{"compound": "Mg2Ir5ZnB2", "space_group": "P4/mbm, No. 127", "method": "r2SCAN", "unit-cell parameter a [Å]": 9.389, "lattice parameter c [Å]": 2.921}